The (010) surface of La2Tl (Pnma, orthorhombic) was studied in r2SCAN (remark: on (010), next to La), where its barrier to splitting gaseous CH4 in r2SCAN equals 0.59 eV, its barrier to splitting adsorbed CH4 in r2SCAN equals 0.79 eV, its transition-state energy for splitting CH4 in r2SCAN equals 0.59 eV and its energy of CH4's fragments side by side in r2SCAN equals -0.72 eV.